Computed values

- Co3N (P6322), Se substituting for N, 1 in 6: PBEsol+DMFT maximum long-time d-shell magnetic moment in the paramagnetic phase 0.558 Bohr magnetons, highest instantaneous on-site magnetic moment of the d electrons 1.567 Bohr magnetons
- CrRh2 intermetallic (I4/mmm), (001) surface plane, 11.0 Å thick: PBEsol+DMFT maximum long-time d-shell magnetic moment in the paramagnetic phase 0.646 Bohr magnetons, highest instantaneous on-site magnetic moment of the d electrons 2.165 Bohr magnetons, QP mass enhancement 1.444
- cadmium indium oxide (CdIn2O4) (I41/amd), Ru incorporated on the In sublattice, 1 in every 8 substituted: PBEsol+DMFT maximum long-time d-shell magnetic moment in the paramagnetic phase 0.948 Bohr magnetons, highest instantaneous on-site magnetic moment of the d electrons 1.357 Bohr magnetons
- CoCuAl2 intermetallic (Fm-3m): PBEsol+DMFT maximum long-time d-shell magnetic moment in the paramagnetic phase 0.250 Bohr magnetons, highest instantaneous on-site magnetic moment of the d electrons 1.316 Bohr magnetons, QP mass enhancement 1.362
- MnNi3TeSe3 (R3m): PBEsol+DMFT maximum long-time d-shell magnetic moment in the paramagnetic phase 0.391 Bohr magnetons, highest instantaneous on-site magnetic moment of the d electrons 2.179 Bohr magnetons, QP mass enhancement 1.376
- beryllium phosphide (BeP2) (C2/c), vanadium incorporated on the P sublattice (site 1 of 5), 1 in every 16 substituted: PBEsol+DMFT maximum long-time d-shell magnetic moment in the paramagnetic phase 3.931 Bohr magnetons, highest instantaneous on-site magnetic moment of the d electrons 4.048 Bohr magnetons
- CoNi3 (R-3m), (11-20) surface, 3.7 Å film: PBEsol+DMFT maximum long-time d-shell magnetic moment in the paramagnetic phase 1.601 Bohr magnetons, highest instantaneous on-site magnetic moment of the d electrons 1.884 Bohr magnetons, QP mass enhancement 3.886
- magnesium vanadium oxide (MgV2O4) (I41/amd), Mn incorporated on the Mg sublattice, 1 in every 4 substituted: PBEsol+DMFT (remark: not the ground state) maximum long-time d-shell magnetic moment in the paramagnetic phase 4.806 Bohr magnetons, highest instantaneous on-site magnetic moment of the d electrons 4.827 Bohr magnetons
- V4AlS8 (F-43m): PBEsol+DMFT maximum long-time d-shell magnetic moment in the paramagnetic phase 0.695 Bohr magnetons, highest instantaneous on-site magnetic moment of the d electrons 1.926 Bohr magnetons
- lanthanum palladium oxide (La2Pd2O5) (P42/m): PBEsol+DMFT maximum long-time d-shell magnetic moment in the paramagnetic phase 0.006 Bohr magnetons, highest instantaneous on-site magnetic moment of the d electrons 0.871 Bohr magnetons
- Ir2Ni intermetallic (Pnma): PBEsol+DMFT maximum long-time d-shell magnetic moment in the paramagnetic phase 0.134 Bohr magnetons, highest instantaneous on-site magnetic moment of the d electrons 1.068 Bohr magnetons, QP mass enhancement 1.183
- scandium niobium germanide (ScNbGe) (I4/mmm), (001) surface plane, 7.4 Å thick: PBEsol+DMFT maximum long-time d-shell magnetic moment in the paramagnetic phase 0.124 Bohr magnetons, highest instantaneous on-site magnetic moment of the d electrons 1.718 Bohr magnetons, QP mass enhancement 1.046
- Hf5VC2N4 (P3m1), neutral vacant N site (site 3 of 4), supercell of 48 atoms: PBEsol+DMFT maximum long-time d-shell magnetic moment in the paramagnetic phase 0.434 Bohr magnetons, highest instantaneous on-site magnetic moment of the d electrons 1.852 Bohr magnetons
- molybdenum platinum silicide (MoPt2Si3) (Pmc21), Mn incorporated on the Pt sublattice (5-fold site), x_Mn = 25%: PBEsol+DMFT maximum long-time d-shell magnetic moment in the paramagnetic phase 2.546 Bohr magnetons, highest instantaneous on-site magnetic moment of the d electrons 2.896 Bohr magnetons
- hafnium iron boride (HfFe5B2) (Immm): PBEsol+DMFT maximum long-time d-shell magnetic moment in the paramagnetic phase 1.215 Bohr magnetons, highest instantaneous on-site magnetic moment of the d electrons 2.048 Bohr magnetons
- Fe5Co2Pt2Ni intermetallic (P4mm), (110) surface plane, 3.8 Å thick: PBEsol+DMFT maximum long-time d-shell magnetic moment in the paramagnetic phase 2.904 Bohr magnetons, highest instantaneous on-site magnetic moment of the d electrons 3.016 Bohr magnetons